orthorhombic perovskite BaTiO3, shear strain of +1.8% between the [001] and [010] directions
functional: PBEsol
calculated Eg: 1.98 eV
experimental value: unstrained BaTiO3 (tetragonal, P4mm): band gap = 3.26 eV (298 K)

LaAg3Sb2 (P-3m1)
functional: SCAN0
calculated Eg: 0.97 eV

CTe2 (Pnma)
functional: HSE06+D3
calculated Eg: 1.59 eV

ordered Zn0.5Mg0.5Se (Cm), ordered variant in Cm
functional: TASK
calculated Eg: 3.47 eV